Q: What does hybrid DFT (HSE06) give for Ge1 O4 Pd1 (No. 12)?
A: The theoretical band gap of the monolayer is 3.15 eV.

Q: What does r²SCAN+rVV10 give for BiAsSe (C2/m)?
A: The theoretical band gap of the monolayer is 0.00 eV.

Q: What does r²SCAN+U+rVV10 give for Mn3 O8 Ti1 (No. 166)?
A: The theoretical band gap of the monolayer is 2.44 eV and the theoretical single-layer minimum direct Eg (same spin channel) is 2.48 eV.

Task: estimate the hybrid DFT (HSE06) result for As1 S1 (No. 60).
Answer: theoretical band gap of the monolayer 2.19 eV

Q: What does hybrid DFT (HSE06) give for Br6 Li2 Pt1 (No. 162)?
A: The theoretical band gap of the monolayer is 3.07 eV.

Q: What does hybrid DFT (HSE06) give for AuInS2 (Ibam)?
A: The theoretical band gap of the monolayer is 3.65 eV.

Q: What does hybrid DFT (HSE06) give for Mn1 Mo1 O6 Te1 (No. 18)?
A: The theoretical band gap of the monolayer is 3.37 eV.

Task: estimate the r²SCAN+rVV10 result for Tl2TeOF4 (Cmcm).
Answer: theoretical band gap of the monolayer 4.63 eV, theoretical minimum direct band gap of the monolayer 4.87 eV and theoretical single-layer band gap including spin-orbit interaction 4.40 eV

Q: What does hybrid DFT (HSE06) give for As1 P1 (No. 164)?
A: The theoretical band gap of the monolayer is 2.54 eV.

Q: What does hybrid DFT (HSE06) give for Au2 F8 Zn1 (No. 12)?
A: The theoretical band gap of the monolayer is 3.99 eV.

Task: estimate the r²SCAN+rVV10 result for Ge1 P2 (No. 55).
Answer: theoretical band gap of the monolayer 1.58 eV and theoretical minimum direct band gap of the monolayer 1.59 eV

Q: What does hybrid DFT (HSE06) give for P1 S4 Sc1 (No. 14)?
A: The theoretical band gap of the monolayer is 2.94 eV.

Q: What does hybrid DFT (HSE06) give for Cl4 Ge1 Mn1 (No. 12)?
A: The theoretical band gap of the monolayer is 4.14 eV.

Task: estimate the hybrid DFT (HSE06) result for H2 P1 Se2 Tl1 (No. 12).
Answer: theoretical band gap of the monolayer 2.60 eV

Task: estimate the hybrid DFT (HSE06) result for C30H28Co2N6O10 (No. 2).
Answer: theoretical band gap of the monolayer 4.00 eV

Q: What does hybrid DFT (HSE06) give for RhTeAt (C2/m)?
A: The theoretical band gap of the monolayer is 1.25 eV.

Task: estimate the hybrid DFT (HSE06) result for VOF3 (Pc).
Answer: theoretical band gap of the monolayer 4.99 eV

Task: estimate the r²SCAN+rVV10 result for Pd2Se3 (Cmcm).
Answer: theoretical band gap of the monolayer 0.51 eV and theoretical minimum direct band gap of the monolayer 0.75 eV

Q: What does hybrid DFT (HSE06) give for Sb2 Se1 Te2 (No. 166)?
A: The theoretical band gap of the monolayer is 1.02 eV.

Task: estimate the hybrid DFT (HSE06) result for NpHAt2 (R3m).
Answer: theoretical band gap of the monolayer 2.85 eV

Q: What does hybrid DFT (HSE06) give for Gd1 I3 (No. 148)?
A: The theoretical band gap of the monolayer is 3.91 eV.

Q: What does hybrid DFT (HSE06) give for Bi2MgS4 (R-3m)?
A: The theoretical band gap of the monolayer is 2.11 eV.

Q: What does hybrid DFT (HSE06) give for Sn2Sb2Te4S (P-3m1)?
A: The theoretical band gap of the monolayer is 0.71 eV.

Q: What does hybrid DFT (HSE06) give for H4 O6 P2 Sr1 (No. 2)?
A: The theoretical band gap of the monolayer is 6.78 eV.

Task: estimate the hybrid DFT (HSE06) result for O3 Sn2 (No. 12).
Answer: theoretical band gap of the monolayer 2.86 eV

Task: estimate the hybrid DFT (HSE06) result for P1 S1 Sc1 Se3 (No. 2).
Answer: theoretical band gap of the monolayer 2.33 eV

Task: estimate the hybrid DFT (HSE06) result for Ge1 Te3 V1 (No. 2).
Answer: theoretical band gap of the monolayer 1.16 eV

Q: What does hybrid DFT (HSE06) give for Cl2 H1 U1 (No. 194)?
A: The theoretical band gap of the monolayer is 2.50 eV.

Task: estimate the hybrid DFT (HSE06) result for SnTe (Pnma).
Answer: theoretical band gap of the monolayer 1.11 eV

Task: estimate the hybrid DFT (HSE06) result for PdTeI2 (P-1).
Answer: theoretical band gap of the monolayer 1.07 eV

Task: estimate the hybrid DFT (HSE06) result for O3 Te1 Tl2 (No. 14).
Answer: theoretical band gap of the monolayer 3.84 eV

Task: estimate the hybrid DFT (HSE06) result for PdSnSe4 (P2/m).
Answer: theoretical band gap of the monolayer 1.15 eV